Simulation summary

r²SCANh predicts that tetragonal CaGeN₂ (No. 122) has a computed E_g of 4.09 eV.
r2SCAN predicts that hexagonal BaYZn₃GaO₇ (No. 186) has a computed E_g of 2.86 eV.
r2SCAN gives tetragonal NdCo₉Si₄ (neodymium cobalt silicide) (No. 140) a shear modulus of 79 GPa and a Young's modulus of 209 GPa.
r2SCAN predicts that cubic intermetallic Li₂PdGa (No. 216) has a ΔH_f of -0.54 eV atom⁻¹.
r2SCAN gives tetragonal LiSr₂Nb₃O₁₀ (lithium strontium niobium oxide) (No. 119) a density of 4.82 g/cm^3, a formation energy ΔE_cp relative to the most competing phases of 38 meV/atom and a cohesive energy per atom of 6.35 eV atom⁻¹.
HSE06 predicts that tetragonal Ag₄TiS₄ (silver titanium sulfide) (No. 121) has a computed E_g of 1.75 eV.
r²SCAN+rVV10 gives Ca2Ga2O5 (Ima2) (remark: or more) a largest principal effective mass of holes of 50 m₀.
r2SCAN predicts that the (310) surface of Y2ZnSe4 (Fd-3m) has a surface energy σ of 0.60 J m-2.
r2SCAN gives the (210) surface of orthorhombic TiP₂ (titanium diphosphide) (No. 62) a WF of 4.46 eV.
r2SCAN gives tetragonal intermetallic VNi (No. 123) a formation energy E_f of the most favorable swap defect between two different elements of 1.09 eV.
r2SCAN predicts that the (110) surface of TbNi2Sb2 (P4/nmm) (no spin) has a WF of 4.06 eV.
HSE06 predicts that orthorhombic Ba₅Al₂Sb₆ (barium aluminum antimonide) (No. 55) has a computed direct gap E_g^dir of 0.50 eV and a computed band gap with SOC of 0.44 eV.
r2SCAN gives tetragonal intermetallic TaMo₄ (No. 139) a density of 11.67 g/cm^3, a formation energy ΔE_cp relative to the most competing phases of -2 meV/atom, a cohesive energy per atom of 6.21 eV atom⁻¹ and a density of states at the Fermi level of 0.37 per eV per atom.
r²SCAN+rVV10 predicts that tetragonal PdCd₈In₁₅Ge₈As₃₂ (No. 82) has a shear modulus of 28 GPa and a Young's modulus of 73 GPa.
the study of adsorption in BEEF-vdW (on RPBE's structures) predicts that the (211) surface of Hf2Si (I4/mcm) has a standard deviation of the hydrogen adsorption energy over the BEEF-vdW ensemble of 0.08 eV.
vdW-DF-cx predicts that 1T-chromium diselenide has an interlayer sliding barrier of 2.31 meV/Å^2 and an energy barrier for interlayer sliding at the more resistant gap if two exist of 2.31 meV/Å^2.